{"formula": "LaAgO2", "sg": "P63/mmc", "case": "electrons", "xc": "r2SCAN + SOC", "thermoelectric power (TEP) at 600 K with doping of 1e+18 per cubic centimetre [uV/K]": -609, "thermoelectric power (TEP) at 600 K with doping of 1e+19 per cubic centimetre [uV/K]": -413, "thermoelectric power (TEP) at 600 K with doping of 1e+20 per cubic centimetre [uV/K]": -236, "thermoelectric power (TEP) at 600 K with doping of 1e+21 per cubic centimetre [uV/K]": -114}
{"formula": "CaZn2As2", "sg": "P-3m1", "case": "electrons", "xc": "HSE06 + SOC", "thermoelectric power (TEP) at 600 K with doping of 1e+18 per cubic centimetre [uV/K]": -602, "thermoelectric power (TEP) at 600 K with doping of 1e+19 per cubic centimetre [uV/K]": -405, "thermoelectric power (TEP) at 600 K with doping of 1e+20 per cubic centimetre [uV/K]": -215, "thermoelectric power (TEP) at 600 K with doping of 1e+21 per cubic centimetre [uV/K]": -67}
{"formula": "grumiplucite (HgBi₂S₄)", "sg": "C2/m, No. 12", "case": "CB electrons", "xc": "HSE06 + SOC", "thermoelectric power (TEP) at 600 K with doping of 1e+18 per cubic centimetre [uV/K]": -476, "thermoelectric power (TEP) at 600 K with doping of 1e+19 per cubic centimetre [uV/K]": -284, "thermoelectric power (TEP) at 600 K with doping of 1e+20 per cubic centimetre [uV/K]": -132, "thermoelectric power (TEP) at 600 K with doping of 1e+21 per cubic centimetre [uV/K]": -19}
{"formula": "In₂Se₂S", "sg": "I4₁md, No. 109", "case": "free holes", "xc": "HSE06 + SOC", "thermoelectric power (TEP) at 600 K with doping of 1e+18 per cubic centimetre [uV/K]": 650, "thermoelectric power (TEP) at 600 K with doping of 1e+19 per cubic centimetre [uV/K]": 453, "thermoelectric power (TEP) at 600 K with doping of 1e+20 per cubic centimetre [uV/K]": 270, "thermoelectric power (TEP) at 600 K with doping of 1e+21 per cubic centimetre [uV/K]": 117}
{"formula": "YSeO₃F", "sg": "P2₁/m, No. 11", "case": "CB electrons", "xc": "HSE06 + SOC", "thermoelectric power (TEP) at 600 K with doping of 1e+18 per cubic centimetre [uV/K]": -679, "thermoelectric power (TEP) at 600 K with doping of 1e+19 per cubic centimetre [uV/K]": -480, "thermoelectric power (TEP) at 600 K with doping of 1e+20 per cubic centimetre [uV/K]": -286, "thermoelectric power (TEP) at 600 K with doping of 1e+21 per cubic centimetre [uV/K]": -116}
{"formula": "MoCaO₄", "sg": "I4₁/amd, No. 141", "case": "free holes", "xc": "HSE06 + SOC", "remark": "The holes are so heavy that they may hop rather than move in bands, which the calculation assumes", "thermoelectric power (TEP) at 600 K with doping of 1e+18 per cubic centimetre [uV/K]": 866, "thermoelectric power (TEP) at 600 K with doping of 1e+19 per cubic centimetre [uV/K]": 668, "thermoelectric power (TEP) at 600 K with doping of 1e+20 per cubic centimetre [uV/K]": 470, "thermoelectric power (TEP) at 600 K with doping of 1e+21 per cubic centimetre [uV/K]": 275}
{"formula": "Ca2WO5", "sg": "C2", "case": "electrons", "xc": "r2SCAN + SOC", "thermoelectric power (TEP) at 600 K with doping of 1e+18 per cubic centimetre [uV/K]": -745, "thermoelectric power (TEP) at 600 K with doping of 1e+19 per cubic centimetre [uV/K]": -546, "thermoelectric power (TEP) at 600 K with doping of 1e+20 per cubic centimetre [uV/K]": -349, "thermoelectric power (TEP) at 600 K with doping of 1e+21 per cubic centimetre [uV/K]": -160}
{"formula": "CuSbS₃", "sg": "R3̄, No. 148", "case": "CB electrons", "xc": "r2SCAN + SOC", "remark": "The undoped crystal's own electrons and holes change the coefficient by 10 μV/K or more up to 10¹⁹ per cm³ at 600 K and up to 10²⁰ at 900 K, and the second set's often at heavier doping and lower temperature too. Those values hang on the gap, and on giving electrons and holes the same relaxation time. r2SCAN usually makes a gap too narrow. HSE06 gives these bands a gap of 0.86 eV", "thermoelectric power (TEP) at 600 K with doping of 1e+18 per cubic centimetre [uV/K]": -167, "thermoelectric power (TEP) at 600 K with doping of 1e+19 per cubic centimetre [uV/K]": -251, "thermoelectric power (TEP) at 600 K with doping of 1e+20 per cubic centimetre [uV/K]": -143, "thermoelectric power (TEP) at 600 K with doping of 1e+21 per cubic centimetre [uV/K]": -42}
{"formula": "AgSbO3", "sg": "Fd-3m", "case": "electrons", "xc": "r2SCAN + SOC", "remark": "The undoped crystal's own electrons and holes change the coefficient by 10 μV/K or more up to 10¹⁸ per cm³ at 900 K, and the second set's often at heavier doping and lower temperature too. Those values hang on the gap, and on giving electrons and holes the same relaxation time. r2SCAN usually makes a gap too narrow. HSE06 gives these bands a gap of 2.00 eV", "thermoelectric power (TEP) at 600 K with doping of 1e+18 per cubic centimetre [uV/K]": -410, "thermoelectric power (TEP) at 600 K with doping of 1e+19 per cubic centimetre [uV/K]": -219, "thermoelectric power (TEP) at 600 K with doping of 1e+20 per cubic centimetre [uV/K]": -73}
{"formula": "La2N2S", "sg": "C2/c", "case": "electrons", "xc": "r2SCAN + SOC", "remark": "The undoped crystal's own electrons and holes change the coefficient by 10 μV/K or more up to 10¹⁹ per cm³ at 900 K, and the second set's often at heavier doping and lower temperature too. Those values hang on the gap, and on giving electrons and holes the same relaxation time. r2SCAN usually makes a gap too narrow. HSE06 gives these bands a gap of 1.26 eV", "thermoelectric power (TEP) at 600 K with doping of 1e+18 per cubic centimetre [uV/K]": -677, "thermoelectric power (TEP) at 600 K with doping of 1e+19 per cubic centimetre [uV/K]": -488, "thermoelectric power (TEP) at 600 K with doping of 1e+20 per cubic centimetre [uV/K]": -302, "thermoelectric power (TEP) at 600 K with doping of 1e+21 per cubic centimetre [uV/K]": -139}
{"formula": "NbCu₃O₄", "sg": "I4̄2m, No. 121", "case": "free holes", "xc": "r2SCAN + SOC", "remark": "The undoped crystal's own electrons and holes change the coefficient by 10 μV/K or more up to 10²¹ per cm³ at 300 K, up to 10²¹ at 600 K and up to 10²¹ at 900 K, and the second set's often at heavier doping and lower temperature too. Those values, of which some even have their sign reversed, hang on the overlap, and on giving electrons and holes the same relaxation time. r2SCAN can close a real gap. HSE06 gives these bands a gap of 1.35 eV", "thermoelectric power (TEP) at 600 K with doping of 1e+18 per cubic centimetre [uV/K]": -71, "thermoelectric power (TEP) at 600 K with doping of 1e+19 per cubic centimetre [uV/K]": -70, "thermoelectric power (TEP) at 600 K with doping of 1e+20 per cubic centimetre [uV/K]": -58, "thermoelectric power (TEP) at 600 K with doping of 1e+21 per cubic centimetre [uV/K]": 68}
{"formula": "CaBiO₄CF", "sg": "Pcca, No. 54", "case": "free holes", "xc": "HSE06 + SOC", "remark": "The holes are so heavy that they may hop rather than move in bands, which the calculation assumes", "thermoelectric power (TEP) at 600 K with doping of 1e+18 per cubic centimetre [uV/K]": 836, "thermoelectric power (TEP) at 600 K with doping of 1e+19 per cubic centimetre [uV/K]": 637, "thermoelectric power (TEP) at 600 K with doping of 1e+20 per cubic centimetre [uV/K]": 439, "thermoelectric power (TEP) at 600 K with doping of 1e+21 per cubic centimetre [uV/K]": 238}
{"formula": "1T-ZrS₂", "sg": "P3̄m1, No. 164", "case": "free holes", "xc": "HSE06 + SOC", "thermoelectric power (TEP) at 600 K with doping of 1e+18 per cubic centimetre [uV/K]": 639, "thermoelectric power (TEP) at 600 K with doping of 1e+19 per cubic centimetre [uV/K]": 441, "thermoelectric power (TEP) at 600 K with doping of 1e+20 per cubic centimetre [uV/K]": 244, "thermoelectric power (TEP) at 600 K with doping of 1e+21 per cubic centimetre [uV/K]": 88}
{"formula": "zinc-blende BeTe", "case": "free holes", "xc": "r2SCAN + SOC", "thermoelectric power (TEP) at 600 K with doping of 1e+18 per cubic centimetre [uV/K]": 535, "thermoelectric power (TEP) at 600 K with doping of 1e+19 per cubic centimetre [uV/K]": 338, "thermoelectric power (TEP) at 600 K with doping of 1e+20 per cubic centimetre [uV/K]": 160, "thermoelectric power (TEP) at 600 K with doping of 1e+21 per cubic centimetre [uV/K]": 55}
{"formula": "ZrPdSr₂O₆", "sg": "P2₁/c, No. 14", "case": "CB electrons", "xc": "r2SCAN + SOC", "thermoelectric power (TEP) at 600 K with doping of 1e+18 per cubic centimetre [uV/K]": -695, "thermoelectric power (TEP) at 600 K with doping of 1e+19 per cubic centimetre [uV/K]": -496, "thermoelectric power (TEP) at 600 K with doping of 1e+20 per cubic centimetre [uV/K]": -299, "thermoelectric power (TEP) at 600 K with doping of 1e+21 per cubic centimetre [uV/K]": -107}
{"formula": "SnAuLa", "sg": "P6₃mc, No. 186", "case": "CB electrons", "xc": "r2SCAN + SOC", "remark": "The undoped crystal's own electrons and holes change the coefficient by 10 μV/K or more up to 10²¹ per cm³ at 300 K, up to 10²¹ at 600 K and up to 10²¹ at 900 K, and the second set's often at heavier doping and lower temperature too. Those values, of which some even have their sign reversed, hang on the overlap, and on giving electrons and holes the same relaxation time. r2SCAN can close a real gap", "thermoelectric power (TEP) at 600 K with doping of 1e+18 per cubic centimetre [uV/K]": -15, "thermoelectric power (TEP) at 600 K with doping of 1e+19 per cubic centimetre [uV/K]": -17, "thermoelectric power (TEP) at 600 K with doping of 1e+20 per cubic centimetre [uV/K]": -39, "thermoelectric power (TEP) at 600 K with doping of 1e+21 per cubic centimetre [uV/K]": -103}
{"formula": "Ga₂Rh₂Sr", "sg": "Fddd, No. 70", "case": "CB electrons", "xc": "r2SCAN + SOC", "remark": "The undoped crystal's own electrons and holes change the coefficient by 10 μV/K or more up to 10¹⁹ per cm³ at 300 K, up to 10²⁰ at 600 K and up to 10²¹ at 900 K, and the second set's often at heavier doping and lower temperature too. Those values hang on the gap, and on giving electrons and holes the same relaxation time. HSE06 gives these bands a gap of 0.05 eV", "thermoelectric power (TEP) at 600 K with doping of 1e+18 per cubic centimetre [uV/K]": -40, "thermoelectric power (TEP) at 600 K with doping of 1e+19 per cubic centimetre [uV/K]": -58, "thermoelectric power (TEP) at 600 K with doping of 1e+20 per cubic centimetre [uV/K]": -174, "thermoelectric power (TEP) at 600 K with doping of 1e+21 per cubic centimetre [uV/K]": -133}
{"formula": "LiYSiO4", "sg": "P21/c", "case": "holes", "xc": "HSE06 + SOC", "thermoelectric power (TEP) at 600 K with doping of 1e+18 per cubic centimetre [uV/K]": 734, "thermoelectric power (TEP) at 600 K with doping of 1e+19 per cubic centimetre [uV/K]": 536, "thermoelectric power (TEP) at 600 K with doping of 1e+20 per cubic centimetre [uV/K]": 340, "thermoelectric power (TEP) at 600 K with doping of 1e+21 per cubic centimetre [uV/K]": 162}
{"formula": "Bi₂CaTe₄", "sg": "R3̄m, No. 166", "case": "CB electrons", "xc": "HSE06 + SOC", "thermoelectric power (TEP) at 600 K with doping of 1e+18 per cubic centimetre [uV/K]": -138, "thermoelectric power (TEP) at 600 K with doping of 1e+19 per cubic centimetre [uV/K]": -160, "thermoelectric power (TEP) at 600 K with doping of 1e+20 per cubic centimetre [uV/K]": -80}
{"formula": "half-Heusler TiCoSb", "sg": "F-43m", "case": "holes", "xc": "r2SCAN + SOC", "remark": "The undoped crystal's own electrons and holes change the coefficient by 10 μV/K or more up to 10¹⁸ per cm³ at 900 K, and the second set's often at heavier doping and lower temperature too. Those values hang on the gap, and on giving electrons and holes the same relaxation time. HSE06 gives these bands a gap of 1.40 eV", "thermoelectric power (TEP) at 600 K with doping of 1e+18 per cubic centimetre [uV/K]": 828, "thermoelectric power (TEP) at 600 K with doping of 1e+19 per cubic centimetre [uV/K]": 630, "thermoelectric power (TEP) at 600 K with doping of 1e+20 per cubic centimetre [uV/K]": 434, "thermoelectric power (TEP) at 600 K with doping of 1e+21 per cubic centimetre [uV/K]": 248}
{"formula": "K2Pt(CN)6", "sg": "P-31m", "case": "electrons", "xc": "r2SCAN + SOC", "remark": "The electrons are so heavy that they may hop rather than move in bands, which the calculation assumes", "thermoelectric power (TEP) at 600 K with doping of 1e+18 per cubic centimetre [uV/K]": -790, "thermoelectric power (TEP) at 600 K with doping of 1e+19 per cubic centimetre [uV/K]": -591, "thermoelectric power (TEP) at 600 K with doping of 1e+20 per cubic centimetre [uV/K]": -392, "thermoelectric power (TEP) at 600 K with doping of 1e+21 per cubic centimetre [uV/K]": -189}
{"formula": "BaZnB2O5", "sg": "C2", "case": "holes", "xc": "HSE06 + SOC", "thermoelectric power (TEP) at 600 K with doping of 1e+18 per cubic centimetre [uV/K]": 793, "thermoelectric power (TEP) at 600 K with doping of 1e+19 per cubic centimetre [uV/K]": 595, "thermoelectric power (TEP) at 600 K with doping of 1e+20 per cubic centimetre [uV/K]": 397, "thermoelectric power (TEP) at 600 K with doping of 1e+21 per cubic centimetre [uV/K]": 199}
{"formula": "Ag2CdSiO4", "sg": "I-4", "case": "holes", "xc": "HSE06 + SOC", "thermoelectric power (TEP) at 600 K with doping of 1e+18 per cubic centimetre [uV/K]": 611, "thermoelectric power (TEP) at 600 K with doping of 1e+19 per cubic centimetre [uV/K]": 413, "thermoelectric power (TEP) at 600 K with doping of 1e+20 per cubic centimetre [uV/K]": 222, "thermoelectric power (TEP) at 600 K with doping of 1e+21 per cubic centimetre [uV/K]": 77}
{"formula": "ZnK₄P₂", "sg": "R3̄m, No. 166", "case": "CB electrons", "xc": "HSE06 + SOC", "thermoelectric power (TEP) at 600 K with doping of 1e+18 per cubic centimetre [uV/K]": -424, "thermoelectric power (TEP) at 600 K with doping of 1e+19 per cubic centimetre [uV/K]": -232, "thermoelectric power (TEP) at 600 K with doping of 1e+20 per cubic centimetre [uV/K]": -81}